Computed values

* BN in F-43m, Si on B's site next to Si on B's site, in its lowest form at each charge: hybrid DFT (HSE06) (remark: not checked against measurements) lowest principal value of the elastic dipole (positive if it expands the crystal) (charge 0) 28.3 eV, middle principal value of the elastic dipole (positive if it expands the crystal) (charge 0) 39.9 eV, highest principal value of the elastic dipole (positive if it expands the crystal) (charge 0) 40.9 eV